Simulation summary

We ran HSE06 on r²SCAN geometries on an O atom (bonded to 2 In and 2 Zn; 2.67 Å from the defect) at an O vacancy holding two H (charge 0; as two H on metals; the missing O was bonded to 4 In; nearest metals In at 2.1 Å, In at 2.3 Å, In at 2.3 Å, In at 2.5 Å and Zn at 3.5 Å) in InGaZnO₄ (amorphous, low density, 5.53 g/cm³) (remark: such values missed their lab check; a learned potential made the glass; the structure isn't a minimum in HSE06) and found that its quadrupole coupling C_Q of ¹⁷O is 1.68 MHz.